Calculations on hcp Li in P6₃/mmc, No. 194 with PBEsol yield an elastic Debye temperature of 388.0 K. Experimentally, it has a Debye temperature of 355 K (hcp, calorimetric).

With PET-OMAD-S (machine-learned potential), we obtain for zinc-blende ZnSe in F-43m an elastic Debye temperature of 269.0 K. Experiment gives ZnSe (F-43m) a Debye temperature of 270 K (cubic, single crystal).

With PBEsol, we obtain for Hg2 Pd1 in P4/mmm, No. 123 an elastic Debye temperature of 174.2 K.

Calculations on Mo2 Pt1 Rh1 in P4mm, No. 99 with r²SCAN yield an elastic Debye temperature of 359.8 K.

Calculations on Al1 Cd1 Ga1 S4 in I4̄, No. 82 with PET-OMAD-S (machine-learned potential) yield an elastic Debye temperature of 298.7 K.

Calculations on wolframite-type ScTaO4 in P2/c with PET-OMAD-S (machine-learned potential) yield an elastic Debye temperature of 472.0 K.

Calculations on SrPb in Cmcm with PBEsol yield an elastic Debye temperature of 162.9 K.

With PBE+D4, we obtain for Li2 Mg1 O2 in P3̄m1, No. 164 an elastic Debye temperature of 899.4 K.

With r²SCAN, we obtain for Bi1 Cs1 in P4/mmm, No. 123 an elastic Debye temperature of 156.1 K.

With PBEsol, we obtain for MoSi2-type Hf2Cu in I4/mmm an elastic Debye temperature of 275.1 K.

Calculations on hcp Ru in P63/mmc (at 3 GPa) with PBEsol yield an elastic Debye temperature of 582.5 K. In experiments on Ru (A3, P63/mmc) at ambient pressure, the Debye temperature is 580 K.

Calculations on BeCdSSe in P3m1 with PBEsol yield an elastic Debye temperature of 282.5 K.